## CH3CH(CH3)O* -> CH3CHCH3* + O* on γ-TiAl(110) with Al termination
r2SCAN+rVV10//rev-vdW-DF2 results
remark: not checked against measurements; the slab's lower magnetic state isn't used
reaction energy relative to isolated adsorbed species, without coadsorbate interactions: -0.81 eV

## gas-phase reaction Hf(NHEt)(NMe2)3 → HfH(NMe2)3 + HN=CHMe
CCSD(T)//PBE0-D3(BJ) results
remark: not checked against measurements
reaction enthalpy change, ΔH_rxn (298 K): 182.4 kJ/mol

## an interstitial O2 molecule in amorphous In-Zn oxide (In:Zn = 1:2), at a site beside a void where it rests at charge -1 as a superoxide ion, with O bonded to Zn at 2.08 Å, Zn at 2.15 Å, Zn at 2.49 Å, and O bonded to In at 2.22 Å, In at 2.47 Å, Fermi level at the conduction band minimum, against O2 gas
HISS results
remark: a learned potential made the glass; not checked against measurements, and a related check on crystals missed; without dispersion; one site in one model
formation energy in charge state -2: -0.57 eV

## gaseous Al(N(CH3)2)2F, 10 Pa in 100 Pa of N2
unimolecular rate theory on ωB97M(2)//PBE0-D3(BJ) results
remark: the same calculation in ωB97M-V missed its lab check on main-group rates
log10 of the total rate of unimolecular breakdown in one step, in s⁻¹, at 100 °C: -11.7
log10 of the total rate of unimolecular breakdown in one step, in s⁻¹, at 200 °C: -6.4
log10 of the total rate of unimolecular breakdown in one step, in s⁻¹, at 300 °C: -2.9
log10 of the total rate of unimolecular breakdown in one step, in s⁻¹, at 400 °C: -0.4
temperature needed for one-step unimolecular decomposition at a total rate of 0.01 s⁻¹: 330 °C

## decomposition of adsorbed MoO(CH3)F3 to adsorbed MoOF3 and adsorbed CH3 on the Mo(110) surface
optB88-vdW//rev-vdW-DF2 results
remark: this method puts whole depositions too far uphill
reaction energy relative to isolated adsorbed species, without coadsorbate interactions: -0.66 eV

## gaseous Co(tBu-dad), name: (1,4-di-tert-butyl-1,4-diazabutadiene)cobalt
binary-encounter-Bethe (BEB) theory on Hartree-Fock orbitals with an ωB97M-V threshold results
remark: not checked against measurements; its ionization threshold is unsure; Hartree-Fock's electronic state may differ from DFT's; a ground state's spin is unsure
Maxwellian electron-impact ionization rate coefficient at Te = 2 eV: 2.7e-15 m³/s
Maxwellian electron-impact ionization rate coefficient at Te = 3 eV: 1.1e-14 m³/s
Maxwellian electron-impact ionization rate coefficient at Te = 5 eV: 5e-14 m³/s
Maxwellian electron-impact ionization rate coefficient at Te = 10 eV: 2.2e-13 m³/s

## SiFBr3 → SiFBr2 + Br (gas phase)
CCSD(T)//ωB97X-D3(BJ) results
remark: not checked against measurements
BDE at 0 K: 3.92 eV

## clean (10-10) surface of GaN, reaction AlCl3(g) → AlCl2* + Cl* (dissociative adsorption; AlCl2 goes to the N atom and Cl to the Ga atom) at two top atoms that surface each other across a trough (bare Ga and bare N), 1.32 nm² cell
r2SCAN+rVV10 results
product-state bond length of the newly formed Al–N bond: 1.93 Å
product-state bond length of the newly formed Cl–Ga bond: 2.55 Å

## monoclinic HfO2(010) between W(110) electrodes, O atom (bonded to 3 Hf at 2.04 to 2.12 Å; 4.3 Å into the monoclinic HfO2(010) from the electrode's outer plane) in a stack
r²SCAN results
remark: one small model of the interface
q_Bader(O) in the ground state: -1.33 e
increase in electron population on the core-hole atom from states within about 1 eV of the Fermi energy: 0.00

## aqueous-phase scission of the silicon–oxygen bond in Si(OSiH3)F2-OSiH3 (a molecular model for SiO2) by the HF2⁻ ion, 3 further explicit waters, etchant at 1 mol/L, associative path
ωB97M-V/SMD//B3LYP-D4 results
remark: this method missed its lab check
free energy of the product complex with respect to the isolated reactants at 25 °C: -15.5 kJ/mol

## nitrogen substituting for oxygen in amorphous indium gallium oxide with In:Ga = 3:1, at an O site originally bonded to Ga at 1.95 Å, In at 2.14 Å, In at 2.26 Å, In at 2.45 Å
HISS results
remark: a learned potential made the glass; not checked against measurements, and a related check on crystals missed; a single hole may be bound too weakly; one site in one model
correlation energy U: 0.01 eV

## decomposition of adsorbed CHCCHC(C)CHC to adsorbed CCHC(C)CHC and adsorbed CH on the Ru(10-11) surface
optB88-vdW//rev-vdW-DF2 results
remark: the same calculation in rev-vdW-DF2 missed its lab check
Ea from the adsorbed reactant: 0.65 eV

## NiAl (Pm-3m), Au migration by the vacancy mechanism, on Al's site, paired with a vacancy of Al
PBEsol on r2SCAN geometries results
remark: not checked against measurements; activation energies built on it missed their lab check
migration barrier in all three dimensions: 2.66 eV
energy of the highest solute–vacancy exchange transition state above the lowest-energy solute–vacancy pair: 2.66 eV

## α-cristobalite SiO2(101) terminated by 4.9 non-geminal single silanol groups per nm², reaction O-SiMe3* + ZrCl4 → O-ZrCl3* + SiMe3Cl (inhibitor's displacement; following O-H* + SiMe3(NMe2) → O-SiMe3* + HNMe2; the grafted Si is bonded to one O of the surface), 1.63 nm² cell
HSE06-D3(BJ)//r2SCAN+rVV10 results
remark: not checked against measurements
reactant adsorption energy (negative if bound): -1.17 eV
E_rxn (separated products vs. separated reactants): -0.34 eV
E_rxn with the gaseous product still adsorbed, relative to the separated reactants: -0.86 eV
E_des of the gaseous product: 0.51 eV

## gas-phase reaction Ga(iPr)Cl2 → GaHCl2 + propene
transition-state theory on CCSD(T)//PBE0-D3(BJ) results
remark: not checked against measurements
common logarithm of the unimolecular rate coefficient in the high-pressure limit (s⁻¹), 200 °C: -9.0
common logarithm of the unimolecular rate coefficient in the high-pressure limit (s⁻¹), 300 °C: -5.1
common logarithm of the unimolecular rate coefficient in the high-pressure limit (s⁻¹), 400 °C: -2.4

## dissociation of adsorbed CH3NH2 into CH2NH2* and H* on Si-terminated CoSi2(111)
rev-vdW-DF2 results
TS C···H distance (bond cleavage): 1.48 Å
ν_imag of the transition state (magnitude, slab frozen): 888 cm-1
net Bader charge on the adsorbate in the activated complex: -0.27 e
zero-point energy contribution to the forward activation barrier: -0.15 eV

## YI(OH)⁻ + I dissociation channel of electron attachment to an isolated YI2(OH) molecule
r2SCAN-D4//ωB97X-D3(BJ) results
remark: not checked against measurements
0 K thermochemical threshold energy: 2.98 eV

## SrCu2Si2 (#139), averaged over orientations, single crystal with fully diffuse surfaces
r2SCAN + a Boltzmann size-effect model results
remark: not checked against measurements; its bulk resistivity comes from a calculation that missed its lab check
resistivity at 295 K for a film thickness of 5 nm: 21.9 μΩ·cm
resistivity at 295 K for a film thickness of 10 nm: 16.3 μΩ·cm
resistivity at 295 K for a film thickness of 20 nm: 13.2 μΩ·cm
resistivity at 295 K for a film thickness of 50 nm: 11.3 μΩ·cm

## InGaZnO4 in the amorphous state, O atom (neighbours Zn at 1.94 Å (which has 4 O), In at 2.07 Å (6 O), In at 2.18 Å (6 O), In at 2.34 Å (6 O); 3.59 Å from the defect) at an O vacancy (charge +2; the missing O was bonded to 2 Ga and 1 Zn; nearest metals Zn at 1.9 Å, Ga at 2.1 Å, Ga at 2.7 Å, In at 3.6 Å and Ga at 3.8 Å), 1 eV broadening, energy scale calibrated to ZnO's measured peak
LAK with a full core hole on r2SCAN geometries results
remark: not checked against measurements; a learned potential made the glass; includes a lasting rearrangement of the glass
oxygen K-edge photoabsorption cross section at peak 1 of 4: 0.97 Mb
O K-edge XAS peak cross-section (peak 2 of 4): 0.90 Mb
O K-edge absorption cross section at the 3rd of 4 peaks: 0.67 Mb
maximum cross-section of the 4th of 4 peaks in the O K-edge absorption spectrum: 0.38 Mb

## bare W(110) slab, HfCl4 adsorbed on a full inhibitor layer of pentanenitrile (bound by BuCN → C5H8N* + ½ H2; 2.7 per nm²), 1.48 nm² cell, gas at 10 Pa
transition-state theory on optB88-vdW//r2SCAN+rVV10 results
remark: not checked against measurements; it binds more strongly between the inhibitors; rates may be too high at low temperature; with estimated vibrations
common logarithm of the fraction of sites occupied by the intact molecule at equilibrium at 250 °C, disregarding reactions: -7.4

## wurtzite AlN with Zn on 4.17% of the cation sites and Ti on 4.17% of the cation sites, stress-free, one quasi-random Al44Zn2Ti2N48 cell
LDA results
remark: not checked against measurements
lattice parameter a: 3.102 Å
c: 4.953 Å

## 180° domain wall on the (10-10) plane in wurtzite Al0.833Mg0.111Ta0.056N, the zigzag inversion boundary IDB*, one random arrangement of 216 sites
PBEsol on r2SCAN+rVV10 geometries results
remark: not checked against measurements
domain wall energy density: 220 mJ/m²
average domain wall migration barrier per unit area for a one-step advance of a flat wall: 343 mJ/m²

## the reaction SiH2I2* → SiH2I* + I* on Si-terminated PtSi(011) (axes b < a < c) precovered with 6.3 Cl per nm², 1.58 nm² cell
rev-vdW-DF2 results
remark: this method missed its lab check on clean surfaces' barriers; the surface itself rearranges; the barrier may be too high, as the path starts above the reactants' lowest state; the layer rearranges into a higher form than its reference, and a lower one may exist
Ea from the adsorbed reactant: 1.41 eV
ETS − E(separately adsorbed products): 1.13 eV

## TaNiP2 (#62), r2SCAN structure, axes b < a < c
LAK results
average carrier speed at the Fermi level: 4.39 ×10⁵ m/s